Computed values

Formula & Symmetry & Functional & Remark & TaRuCu4–TaRuPt4 mixing energy (F-43m endmembers as reference) [meV per atom] \\
\hline
rhombohedral TaRuCuPt3 & #160 & r²SCAN & doubtful: the cell and its end members may not have kept one structure & -72.5 \\
orthorhombic TaRuCu2Pt2 & #44 & r²SCAN & doubtful: the cell and its end members may not have kept one structure & -88.1 \\